| compound | space group | functional | result |
|---|---|---|---|
| trigonal Pb2Si | P3m1, no. 156 | SCAN | D(E) averaged from about 0.2 eV below to about 0.2 eV above EF 0.181 states/eV per atom |
| tetragonal Y3Au2Zn | P4/mmm, no. 123 | r2SCAN | D(E) averaged from about 0.2 eV below to about 0.2 eV above EF 0.578 states/eV per atom; isotropically averaged Drude plasma energy 4.447 eV; Drude ħω_p (ab-plane component) 4.529 eV; c-axis unscreened plasma energy 4.277 eV; ρ0λ averaged over transport directions 14.16 10⁻¹⁶ Ω m²; resistivity–mean free path product in the basal plane 13.52 10⁻¹⁶ Ω m² |